Calculated properties

With r2SCAN+rVV10, we obtain for the rubidium barium uranium selenide RbBa2USe5 (Immm) a distance between the nearest uranium and selenium atoms of 2.67 angstrom, a distance between the nearest barium and selenium atoms of 3.20 angstrom and a distance between the nearest rubidium and selenium atoms of 3.92 angstrom.
Calculations on Co5Ni3 intermetallic (I-4m2) with r²SCAN yield a reflectivity (450 nm) of 63 %, a reflectivity (550 nm) of 61 %, a reflectivity (633 nm) of 64 % and a reflectivity (650 nm) of 65 %.
With r2SCAN+U+rVV10, we obtain for the potassium lithium vanadium chloride KLi2VCl6 (R-3) a magnitude of the Li quadrupole coupling constant of 0.013 MHz, a highest Li NQR frequency of 0.006 MHz, a Vzz(V) of 7.73 ×10²¹ V/m², a V quadrupolar asymmetry parameter ηQ of 0.00, a magnitude of the V quadrupole coupling constant of 9.72 MHz and a highest V NQR frequency of 2.08 MHz.
Calculations on Co3Pt intermetallic (I4/mmm) with r²SCAN yield a calculated band gap of 0.00 eV.
With r2SCAN+rVV10, we obtain for the cesium mercury bromide Cs2HgBr (Cmcm) an average QTAIM charge of Cs of 0.73 e, an average QTAIM charge of Hg of -0.61 e and an average QTAIM charge of Br of -0.85 e.
With r2SCAN+rVV10, we obtain for TmNa2SbTe4 (P2/m) an electron effective mass along b of 0.14 m_e, an electron effective mass at 3° from the a axis of 0.28 m_e and a me* at 3° from the ab-plane normal of 0.45 m_e.
Calculations on TaPd4In (C2/m) with r²SCAN yield an elastic stiffness constant C11 of 288 GPa, an elastic stiffness constant C12 of 135 GPa, an elastic stiffness constant C13 of 133 GPa, an elastic stiffness constant C22 of 159 GPa, an elastic stiffness constant C23 of 173 GPa and an elastic stiffness constant C33 of 243 GPa.
Calculations on CaSc2Au3 intermetallic (P4/mmm) with r²SCAN yield an ωp of 5.00 eV, a root-mean-square Fermi velocity of 5.84 ×10⁵ m/s, a bulk resistivity × electron mean free path of 12.3 ×10⁻¹⁶ Ω m², a smallest intraband plasma frequency of 3.17 eV, a highest plasma frequency ωp in any direction of 5.70 eV and a resistivity–mean free path product along the best axis of 10.0 ×10⁻¹⁶ Ω m².